Simulation summary

Calculations on the (100) surface of Cd2HgSSe2 (space group I-4m2) (6.4 Å film) with LDA (remark: doubtful: it includes the strain energy of another functional's geometry) yield a specific surface energy of 0.43 J/m2. With r²SCAN, we obtain for In2Al2NPAs2 (space group No. 25) an average nearest-neighbor distance for aluminum atoms of 2.216 angstrom. With r2SCAN+D3(BJ)-ATM, we obtain for Pt2Cu (space group P63/mmc) a N(E) within ~0.2 eV of EF of 0.843 states/eV per atom. Calculations on Pb2CdSeTe2 (space group P3m1) with PET-MAD-S 1.6 (machine-learned potential) yield an incompressibility of 42 GPa.